DFT results

Task: estimate the GGA-PBEsol result for FeCo5Ge2 in I4/mmm, No. 139.
Answer: computed band gap 0.00 eV